Calculated properties

| Compound | Symmetry | System | Functional | Remark | Result |
|---|---|---|---|---|---|
| copper | Fm3̄m, cubic | free-standing (111) slab, 1.86 nm thick,, 9 layers of atoms, upper face decorated with ordered oxygen adatoms at an areal density of 9 nm⁻² | RPBE on rescaled r²SCAN geometries | functionals differ widely on its moments | maximum atomic magnetic moment 0.00 μB |
| fluorinated m-HfO₂(1̄11), F areal density 18.3 × 10¹⁴ cm⁻² | - | ligand transfer F* + HCOOH → HCOO* + HF, which hands HCOO to a top Hf atom (originally bonded to 5 F and 3 O), 1.31 nm² surface cell | RPBE//r²SCAN+rVV10 | r2SCAN+rVV10 missed its lab check on barriers; the product has a lower form; the saddle may be that of another motion; the starting site has a lower form; the surface is metastable, as it has a lower form | largest cumulative energy rise from any state to a later one on the reaction and desorption pathway 1.63 eV |
| reaction Ru(PhEt)(chd)* → Ru(cyclo[CH2CHCHCHCHCH])(PhEt)* + H* on Ru(0001) precovered with 7.5 O per nm² | - | 1.59 nm² cell, PhEt: ethylbenzene, chd: 1,3-cyclohexadiene | harmonic transition-state theory on r²SCAN+rVV10//rev-vdW-DF2 | the same calculation in rev-vdW-DF2 missed its lab check on clean surfaces' barriers; may be too fast, as any rise to the separated fragments isn't counted | log10 of the forward rate constant in s⁻¹ at 200 °C 7.8; log10 of the forward rate constant in s⁻¹ at 300 °C 8.8; log10 of the forward rate constant in s⁻¹ at 400 °C 9.5 |
| α-cristobalite SiO₂(101) terminated by 4.9 non-geminal single silanol groups per nm² | - | reaction O-SiH(NMe2)2* + NH3 → O-SiH(NH2)(NMe2)* + HNMe2 (co-reactant's ligand exchange; following O-H* + SiH(NMe2)3 → O-SiH(NMe2)2* + HNMe2; the grafted Si is bonded to one O of the surface), 1.63 nm² surface cell | rev-vdW-DF2//r²SCAN+rVV10 | r2SCAN+rVV10 missed its lab check on barriers; a higher saddle may lie on the way; the saddle covers only a later part of the step; the saddle may be that of another motion | surface reaction barrier from the adsorbed reactant, E_act 0.73 eV; relative energy of the transition state (zero = separated reactants) 0.07 eV; reverse activation energy from the adsorbed products 0.54 eV; max(Ej − Ei) over all states i and later states j of the reaction path, including the desorbed state 0.93 eV |